DFT results

According to r2SCAN+rVV10, tBuNH2 adsorbed on hydroxylated monoclinic ZrO2(-111), with 4.5 bridging OH per nm² (coverage 0.75 per nm², intact) has a length of the shortest adsorbate-to-surface N-Zr bond of 2.44 Å, a shortest N-H···O hydrogen bond length, from adsorbate H to acceptor O of 2.19 Å and a largest change in C-N bond length on adsorption of 0.015 Å.